{"formula": "tau-boride Ni20Al3B6", "xc": "DFT (r2SCAN)", "phonon free energy at 50 K [meV atom⁻¹]": 54, "phonon free energy at 100 K [meV atom⁻¹]": 52, "phonon free energy at 200 K [meV atom⁻¹]": 42, "phonon free energy at 298 K [meV atom⁻¹]": 24, "phonon free energy at 600 K [meV atom⁻¹]": -72, "phonon free energy at 1000 K [meV atom⁻¹]": -255}
{"formula": "tetragonal Ba2YCu3O6", "sg": "P4/mmm", "case": "at 300 K", "xc": "DFT (r2SCAN)", "median vg of heat-carrying phonons along the κ_max direction [km s⁻¹]": 2.0, "median relaxation time of heat-carrying phonons along the highest-κ direction [ps]": 4.9}
{"formula": "AgMnPO4", "sg": "P-1, No. 2", "xc": "r2SCAN+U and HSE06", "wavenumber ν̃ of the most intense IR line [cm^-1]": 977, "absolute infrared intensity of the most intense band [km/mol]": 674, "sum of infrared (IR) band intensities [km/mol]": 4380, "highest polar LO phonon frequency [cm^-1]": 1146}
{"formula": "CaMgTi2O6", "sg": "R3, No. 146", "xc": "hybrid DFT (HSE06)", "optical dielectric constant": 4.13, "index of refraction": 2.03, "birefringence": 0.227, "R (below Eg)": 0.116, "αel [Å³ per formula unit]": 13.5}
{"formula": "SrMgSi", "sg": "Pnma", "xc": "r2SCAN + SOC", "remark": "The undoped crystal's own electrons and holes change the coefficient by 10 μV/K or more up to 10¹⁸ per cm³ at 300 K, up to 10¹⁹ at 600 K and up to 10²⁰ at 900 K, and the second set's often at heavier doping and lower temperature too. Those values, of which some even have their sign reversed, hang on the gap, and on giving electrons and holes the same relaxation time. r2SCAN usually makes a gap too narrow. HSE06 gives these bands a gap of 0.35 eV", "ni at 300 K [cm⁻³]": 1.3e+17, "ni at 600 K [cm⁻³]": 4.3e+18, "ni at 900 K [cm⁻³]": 2.2e+19}
{"formula": "NiGeTeO6", "sg": "P-31c", "xc": "r2SCAN+U", "magnetization M [μB/atom]": 0.00}
{"formula": "Ba4MgSi2N6", "sg": "Fddd", "xc": "DFT (r2SCAN)", "formation enthalpy [eV atom⁻¹]": -1.15}
{"formula": "beta-HfNBr", "case": "at 300 kelvin", "xc": "r2SCAN+rVV10", "median vg of heat-carrying phonons along the κ_max direction [km s⁻¹]": 2.1, "median relaxation time of heat-carrying phonons along the highest-κ direction [ps]": 15}
{"formula": "BaPd3Zn2", "sg": "P6/mmm, No. 191", "xc": "DFT (r2SCAN)", "resistivity at 300 K with current parallel to a [μΩ·cm]": 19, "electrical resistivity along the c axis at 300 K [μΩ·cm]": 5.0}
{"formula": "langasite-type La3Ga5SnO14", "xc": "hybrid DFT (HSE06)", "optical dielectric constant": 3.60, "index of refraction": 1.90, "birefringence": 0.017, "R (below Eg)": 0.096, "αel [Å³ per formula unit]": 34.0}
{"formula": "Pt5AgSi", "sg": "P4/mmm, No. 123", "xc": "PBEsol + SOC", "plasma frequency along the a axis [eV]": 5.0, "plasma energy along the c axis [eV]": 3.8}
{"formula": "LaTiAsO2", "sg": "Cmcm, No. 63", "xc": "DFT (r2SCAN)", "mean on-site interatomic force constant (IFC) for La [N/m]": 164, "mean on-site interatomic force constant (IFC) for Ti [N/m]": 183, "mean on-site interatomic force constant (IFC) for As [N/m]": 136, "mean on-site interatomic force constant (IFC) for O [N/m]": 147}
{"formula": "RuIrO4", "sg": "I41md, No. 109", "xc": "DFT (r2SCAN)", "root-mean-square displacement of Ru along one axis at 298 K [Å]": 0.045, "root-mean-square displacement of Ir along one axis at 298 K [Å]": 0.043, "root-mean-square displacement of O along one axis at 298 K [Å]": 0.062}
{"formula": "Ge2SeS", "sg": "P21/m", "xc": "DFT (r2SCAN)", "valence band edge slope dE_v/dT at 300 K with fixed lattice parameters [meV/K]": 0.07, "shift of the valence band top due to zero-point vibrations in a fixed cell [meV]": 27, "electron–phonon renormalisation of the valence band maximum at 300 K with fixed lattice parameters [meV]": 36}
{"formula": "ZrI2", "sg": "Pmn21", "case": "electrons", "xc": "HSE06 + SOC", "Seebeck coefficient S at T = 900 K and doping concentration 1e+18 cm⁻³ [uV/K]": -99, "Seebeck coefficient S at T = 900 K and doping concentration 1e+19 cm⁻³ [uV/K]": -308, "Seebeck coefficient S at T = 900 K and doping concentration 1e+20 cm⁻³ [uV/K]": -345, "Seebeck coefficient S at T = 900 K and doping concentration 1e+21 cm⁻³ [uV/K]": -149}
{"formula": "SrMgH4", "sg": "Cmc21, No. 36", "xc": "DFT (r2SCAN)", "mean polar LO phonon energy [meV]": 95}
{"formula": "MgInVO4", "sg": "P4122, No. 91", "xc": "r2SCAN+U", "rms displacement of Mg along c at 298 K [Å]": 0.075, "298 K rms displacement ⟨u_⊥c²⟩^(1/2) of magnesium atoms [Å]": 0.071, "rms displacement of In along c at 298 K [Å]": 0.068, "298 K rms displacement ⟨u_⊥c²⟩^(1/2) of indium atoms [Å]": 0.066, "rms displacement of V along c at 298 K [Å]": 0.061, "298 K rms displacement ⟨u_⊥c²⟩^(1/2) of vanadium atoms [Å]": 0.062}
{"formula": "spinel CdSc2S4", "case": "conduction electrons", "xc": "HSE06 + SOC", "max. power factor/τ (T = 300 K) [×10¹⁰ W/(m K² s)]": 2.2, "max. power factor/τ (T = 600 K) [×10¹⁰ W/(m K² s)]": 5.9, "max. power factor/τ (T = 900 K) [×10¹⁰ W/(m K² s)]": 11}
{"formula": "MgCdSe2", "sg": "Cm", "case": "at 300 K", "xc": "r2SCAN+rVV10", "upper cut-off frequency enclosing 50% of the integrated spectral thermal conductivity κ(ω) for 100 nm grains [cm^-1]": 42, "upper cut-off frequency enclosing 90% of the integrated spectral thermal conductivity κ(ω) for 100 nm grains [cm^-1]": 105}
{"formula": "KZn2(BO3)Cl2", "sg": "R32, No. 155", "xc": "DFT (r2SCAN)", "a-axis CTE at 300 K [×10⁻⁶ K⁻¹]": -1.8, "αb (300 K) [×10⁻⁶ K⁻¹]": -1.8, "coefficient of thermal expansion (CTE) in the c direction at 300 K [×10⁻⁶ K⁻¹]": 35.0}
{"formula": "MgAl2S4", "sg": "Pnma", "case": "at 300 K", "xc": "DFT (r2SCAN)", "median heat-carrier speed in the least thermally conductive direction [km s⁻¹]": 2.6, "median lifetime of heat-carrying phonons along the direction of lowest thermal conductivity [ps]": 8.6}
{"formula": "PtGeS3", "sg": "C2/m", "xc": "r2SCAN+rVV10", "Pt-projected ⟨ωph⟩ [cm^-1]": 123, "Ge-projected ⟨ωph⟩ [cm^-1]": 207, "S-projected ⟨ωph⟩ [cm^-1]": 289}
{"formula": "BaAg2HfS4", "sg": "I222, No. 23", "xc": "r2SCAN+rVV10 and r2SCAN", "wavenumber ν̃ of the most intense IR line [cm^-1]": 340, "absolute infrared intensity of the most intense band [km/mol]": 424, "sum of infrared (IR) band intensities [km/mol]": 2219, "highest polar LO phonon frequency [cm^-1]": 377}
{"formula": "Tl2SnCl6", "sg": "Fm-3m, No. 225", "case": "conduction electrons", "xc": "r2SCAN + SOC", "Seebeck coefficient S at T = 900 K and doping concentration 1e+18 cm⁻³ [uV/K]": -535, "Seebeck coefficient S at T = 900 K and doping concentration 1e+19 cm⁻³ [uV/K]": -338, "Seebeck coefficient S at T = 900 K and doping concentration 1e+20 cm⁻³ [uV/K]": -157}